MACE-MPA-0 (machine-learned potential) gives ordered HfSn0.25Ge0.25Si0.5O4 [P-4m2, tetragonal] a cell volume per atom of 11.9 Å³ per atom.
GFN1-xTB (tight binding) gives ordered Ga0.25Al0.75P0.5As0.5 [Pm, monoclinic] (uniaxially strained by +2.4% along [001]) an energy relative to the unstrained structure of 3.449 meV per atom and a longitudinal stress in uniaxial tension (+) or compression (−) of 2.120 GPa.
LDA predicts that Cd2HgTe3 (cadmium mercury telluride) [P3m1, trigonal] has a bulk elastic modulus of 45 GPa.
EAM (force field) gives Fe2Co2PdNi3 intermetallic [Pmm2, orthorhombic] (remark: without LO-TO splitting) a maximum zone-center phonon frequency (no LO-TO splitting) of 291 1/cm.